Compound & Space group & Case & Theory & Remark & E_f(q = -1, EF = E_VBM) [eV] & E_f(q = -3, EF = E_VBM) [eV] \\
\hline
HfZrO4 & P-1 & interstitial K, an ordered alloy, in the growth that favours it most, with chemical potentials relative to the elements of -0.03 eV for K & r2SCAN with HSE06 band edges & a lower state may be missing; the defect may not keep this charge in a larger cell; not checked against measurements & 11.45 & 22.35 \\